DFT results

1. I4_1md NbP(001) on Fm-3m Pt(111): r2SCAN+rVV10 (remark: the work of separation and contact potential missed their lab checks) interface separation energy 4.03 J/m^2, contact potential -1.26 eV
2. CrScZnS4 (Imma): r2SCAN + spin-orbit coupling MAE density 0.026 MJ/m³, magnetocrystalline anisotropy energy 0.022 meV per magnetic atom
3. Ba2PtCu3Sb4 (P-4m2): DFT (r2SCAN) EFG V_zz (Pt) 1.37 ×10²¹ V/m², EFG asymmetry (Pt) 0.00
4. Co3MnYB (P6/mmm): r2SCAN + spin-orbit coupling MAE density -0.65 MJ/m³, magnetocrystalline anisotropy energy -0.079 meV per magnetic atom
5. Li3TiV2O6 (P-1): r2SCAN + spin-orbit coupling V orbital magnetic moment (spin quantization axis along [−0.23 −0.27 1]) -0.027 μB, V orbital magnetic moment (spin quantization axis along [1 −0.65 −0.05]) -0.026 μB
6. Cu6InO8 (Fm-3m), neutral In vacancy, In-rich: DFT (r2SCAN) (remark: ends as Cu on In's site beside a vacancy of Cu) ΔE_f 6.59 eV
7. In0.375Al0.5Ga0.125P–Ga0.5In0.5P heterointerface, (001) orientation, at the in-plane lattice constant of Ga0.5In0.5P: HSE06 + spin-orbit coupling conduction band offset ΔE_c (positive if lower in In0.375Al0.5Ga0.125P) -0.001 eV
8. In2AuSc (P4/mmm): DFT (r2SCAN) magnitude of the Au quadrupole coupling constant 77.8 MHz, highest Au NQR frequency 38.9 MHz